Calculated properties

crystal  space group  method  calculated smallest direct gap [eV]
Tl4SiS4  Cc  HSE  2.83